Simulation summary

* orthorhombic Sr3IrIn (Pmmn, No. 59): r2SCAN elastic constant (C44) 2.9 GPa, elastic constant (C55) 17.6 GPa, elastic constant (C66) 13.4 GPa
* monoclinic HfTi2Pd4As4 (Pm, No. 6): r2SCAN electrons per atom (filled shells, Hf 5d) 3.0, band centre from the Fermi level (filled shells, Hf 5d) -3.27 eV, electrons per atom (filled shells, Ti 3d) 2.9, band centre from the Fermi level (filled shells, Ti 3d) -2.20 eV, electrons per atom (filled shells, Pd 4d) 9.2, band centre from the Fermi level (filled shells, Pd 4d) -3.80 eV
* CdZnSeS (P3m1): r2SCAN bulk over shear modulus 2.79, longitudinal sound speed 4.20 km/s, transverse sound speed 2.07 km/s, mean sound speed 2.33 km/s, Debye temperature 240 K, minimum lattice thermal conductivity 0.56 W/(m K)
* Mn6NiGaN2 (Fm-3m): r2SCAN unscreened plasma energy of free electrons 3.01 eV, lowest plasmon 14.90 eV, sunlight absorbed by an opaque piece 52 %, daylight through a 10 nm film 27 %, mean interband ε2 from 800 to 2500 nm 22